PdCo2Ni [Pmm2]; PET-OMat-S (machine-learned potential); volume: 12.1 Å³ per atom
Mn2CO [P-6m2]; PBEsol+U (remark: doubtful); density of states within about 0.2 eV of the Fermi level: 0.127 states/eV per atom; spin polarisation near the Fermi level: 100 %